First-principles data

When monoclinic O8TiV2W (space group #10) is calculated with MACE-MPA-0 (machine-learned potential), the lowest Γ-point phonon frequency excluding acoustic modes (imaginary reported as negative) is -166.2 cm-1.
When 1T-PtSe2 (space group P-3m1) (+2.4% biaxial strain in the (0001) plane) is calculated with vdW-DF-C09, the lowest Γ-point phonon frequency excluding acoustic modes (imaginary reported as negative) is 151.4 cm-1.
When tetragonal Ba2NbO6Ti (space group #123) is calculated with SevenNet-l3i5 (machine-learned potential), the lowest Γ-point phonon frequency excluding acoustic modes (imaginary reported as negative) is -85.53 cm-1.
We ran MACE-MPA-0 (machine-learned potential) on rhombohedral AlCuO6Sn2 (space group #146) and found that its lowest Γ-point phonon frequency excluding acoustic modes (imaginary reported as negative) is 63.63 cm-1.
When orthorhombic O4SnTe (space group #65) is calculated with DFT (PBEsol), the lowest Γ-point phonon frequency excluding acoustic modes (imaginary reported as negative) is -54.14 cm-1.
We ran DFT (PBE) on Na3Bi (space group Fm-3m) and found that its lowest Γ-point phonon frequency excluding acoustic modes (imaginary reported as negative) is 72.12 cm-1.
When Si (space group I-43m) (+3.6% uniaxial strain along [001]) is calculated with DFT (PBE), the lowest Γ-point phonon frequency excluding acoustic modes (imaginary reported as negative) is 118.1 cm-1 and the average high-frequency dielectric constant is 12.22. In the lab, unstrained Si (phase not stated) shows an electronic permittivity of 12 (below interband, above phonon frequencies).
We ran SevenNet-l3i5+D3(BJ) (machine-learned potential) on Cu2InGaO4 (space group P-3m1) and found that its lowest Γ-point phonon frequency excluding acoustic modes (imaginary reported as negative) is 44.61 cm-1.